Simulation summary

Within r2SCAN+rVV10, the band of the bend of OH bonded to Sn (mixed with the bend of OH bonded to Si; one mode per cell) at the reacting site after the step Sn-O-H* + HfCl4 → Sn-O-HfCl3* + HCl (earlier: SnCl4 binds at O-H and loses Cl as HCl, then H2O replaces the grafted group's Cl with OH, releasing HCl (three times)) on OH-terminated α-cristobalite SiO₂(101) with 4.9 single Si-OH groups per nm² (slab model with a cell area of 1.6 nm²) (remark: not checked against measurements; the product may have lower forms) is found to have an infrared intensity per cell for polarization perpendicular to the surface of 11 km/mol.